Q: What does HSE06 hybrid DFT give for Cu<sub>3</sub>AgAl<sub>3</sub> (P1, triclinic) (ordering with P1 symmetry, 42% of pairs unlike) (remark: doubtful: it includes the strain energy of another functional's geometry)?
A: The relative energy taking the P1 atomic ordering with 50% unlike-species pairs as zero is 1.946 meV atom⁻¹.

Task: estimate the SCAN result for CaTlInPbCl6 (R3) (remark: doubtful: it includes the strain energy of another functional's geometry).
Answer: formation energy from the elements -1.61 eV atom⁻¹

Task: estimate the rev-vdW-DF2 result for Ta<sub>8</sub>SeS<sub>3</sub> (I4mm, tetragonal) (under an applied pressure of 3 GPa).
Answer: density of states within about 0.4 eV of the Fermi energy 0.524 states/eV per atom

Q: What does SCAN give for Ti2Co (I4/mcm)?
A: The density of states within about 0.2 eV of the Fermi energy is 1.161 states/eV per atom.

Q: What does r2SCAN meta-GGA give for MgLa<sub>2</sub>HfO<sub>6</sub> (R-3, rhombohedral)?
A: The a-axis lattice constant is 5.718 Å, the unit-cell edge length c is 13.75 Å, the ρ<sub>calc</sub> is 7.377 g cm⁻³ and the average nearest-neighbour interatomic distance is 2.125 Å.

Q: What does DFT-LDA give for PuGe<sub>2</sub> (P6/mmm, hexagonal) (remark: not the ground state)?
A: The formation energy from the elements is -0.39 eV atom⁻¹.

Task: estimate the SevenNet-l3i5 (machine-learned potential) result for RuRh<sub>2</sub>Al<sub>3</sub> (P-3m1, trigonal).
Answer: elastic stiffness c44 66.68 GPa, ν (Hill average) 0.342, longitudinal wave speed c<sub>L</sub> in a polycrystal 6.041 km/s, S-wave velocity of the polycrystalline material 2.958 km/s and Θ<sub>D</sub> (elastic) 415.2 K

Q: What does GFN1-xTB (tight binding) give for GeSi13 (Cm) (-0.8% uniaxial strain along [010])?
A: The hole conductivity effective mass (directional harmonic mean) is 0.291 m_0.

Task: estimate the optB86b-vdW result for Ba2NiCu3Si2 (P3m1) (remark: doubtful: it includes the strain energy of another functional's geometry).
Answer: formation energy from the elements -0.32 eV atom⁻¹

Q: What does HSE06 hybrid DFT give for Rb<sub>3</sub>MnO<sub>4</sub> (I-42m, tetragonal) (under an applied pressure of 1 GPa)?
A: The (V − V<sub>0</sub>)/V<sub>0</sub> is -2.915 %.

Q: What does vdW-DF give for Mg2ZnCdO4 (P1) (Cm order) (remark: doubtful: it includes the strain energy of another functional's geometry)?
A: The energy relative to the ordered C2/m structure is 5.200 meV atom⁻¹.

Task: estimate the HSE06 hybrid DFT result for FeSbTe (P2<sub>1</sub>/c, monoclinic) (uniaxial strain ∥ [100]: +0.75%).
Answer: theoretical band gap E<sub>g</sub> 0.78 eV

Task: estimate the HSE06 hybrid DFT result for B<sub>7</sub>N<sub>4</sub>P<sub>3</sub> (I-4m2, tetragonal).
Answer: formation energy from the elements -0.52 eV atom⁻¹

Task: estimate the HSE06 hybrid DFT result for Ag<sub>4</sub>Sn (C2/m, monoclinic) ((100) biaxial strain, ε = +3.6%).
Answer: theoretical band gap E<sub>g</sub> 0.00 eV

Task: estimate the rev-vdW-DF2 result for carbon dioxide (CO<sub>2</sub>) (P6<sub>2</sub>22, hexagonal).
Answer: theoretical minimum direct energy gap 6.553 eV

Q: What does HSE06 hybrid DFT give for CaSiF6 (R-3) (ε_[0001] = -1%, uniaxial) (remark: doubtful: the pseudopotential, basis or grid may have caused an error)?
A: The average volume per atom is 15.0 Å3/atom.

Q: What does PET-OMat-S (machine-learned potential) give for MgIn<sub>4</sub>Sb<sub>4</sub>S (R3m, rhombohedral)?
A: The Voigt–Reuss–Hill shear modulus is 16.05 GPa, the modulus of elasticity (Hill average) is 42.17 GPa, the elastic stiffness c11 is 63.34 GPa, the elastic stiffness c12 is 28.43 GPa, the elastic stiffness c13 is 20.72 GPa and the elastic stiffness c33 is 73.00 GPa.

Q: What does DFT-LDA give for Nb<sub>2</sub>Pt<sub>2</sub>GeSi (Pmc2<sub>1</sub>, orthorhombic) (remark: doubtful: it includes the strain energy of another functional's geometry)?
A: The formation energy from the elements is -0.71 eV atom⁻¹.

Q: What does r2SCAN meta-GGA give for WAlO4 (Cmmm) (-0.75% uniaxial strain along [010])?
A: The density of states within about 0.2 eV of the Fermi energy is 0.158 states/eV per atom, the energy difference ΔE with respect to the unstrained lattice is 0.681 meV atom⁻¹ and the uniaxial tensile stress (negative in compression) is -2.987 GPa.

Q: What does HSE06 hybrid DFT give for strontium pyroantimonate (Sr<sub>2</sub>Sb<sub>2</sub>O<sub>7</sub>) (C2/m, monoclinic)?
A: The theoretical band gap E<sub>g</sub> is 4.19 eV.
Experiment gives Sr2Sb2O7 (Imma) a band gap of 3.86 eV.

Task: estimate the PBEsol+DMFT result for Ni<sub>9</sub>AuSn<sub>2</sub> (P4/mmm, tetragonal).
Answer: theoretical band gap E<sub>g</sub> 0.00 eV

Task: estimate the PET-OMat-S (machine-learned potential) result for RuNi<sub>3</sub>Co<sub>2</sub> (P3m1, trigonal).
Answer: formation energy from the elements 0.09 eV atom⁻¹

Task: estimate the DFT (PBEsol) result for B11 TiAu (P4/nmm, tetragonal) ((001) biaxial strain, ε = +2%).
Answer: density of states within about 0.2 eV of the Fermi energy 0.546 states/eV per atom, mean Fermi velocity ⟨v<sub>F</sub>⟩ 3.805 10⁵ m/s, energy difference ΔE with respect to the unstrained lattice 7.777 meV atom⁻¹ and average in-plane normal stress (+ tensile, − compressive) 3.936 GPa

Q: What does DFT (PBEsol) give for KRhSe<sub>2</sub> (R-3m, rhombohedral)?
A: The elastic stiffness c33 is 67.37 GPa, the elastic stiffness c44 is 28.69 GPa, the ν (Hill average) is 0.276, the longitudinal wave speed c<sub>L</sub> in a polycrystal is 4.205 km/s, the S-wave velocity of the polycrystalline material is 2.341 km/s and the Θ<sub>D</sub> (elastic) is 275.7 K.